Simulation summary

| crystal | symmetry | system | method | result |
|---|---|---|---|---|
| In<sub>2</sub>Co<sub>3</sub>O<sub>8</sub> | C2/m, #12 | - | DFT-r2SCAN | cell volume per atom 10 A^3/atom |
| Cu<sub>2</sub>BaO<sub>2</sub> | I4<sub>1</sub>/amd, #141 | substitutional Hg impurity at the Cu site, 1 in 12 | DFT-r2SCAN | substitutional energy 1.3 eV |
| Sc<sub>2</sub>Ba<sub>2</sub>Sb<sub>2</sub>P (100) surface | I4/mmm, #139 | 9.8 Å film | DFT-r2SCAN | E<sub>vac</sub> − E<sub>F</sub> 2.4 eV |
| ZnGeO3 | Pnma | (100) surface, 7.6 Å film | MS-B86bl | calculated band-gap energy 1.8 eV |